crystal	symmetry	functional	hole mass (harmonic mean over directions) [m_e]	shear modulus (Hill average) [GPa]	Young's modulus (Hill average) [GPa]	elastic constant C11 [GPa]	elastic constant C12 [GPa]
Cs2CeI6	P-3m1, no. 164	DFT (PBEsol)	0.900	3.87	10.34	20.84	7.94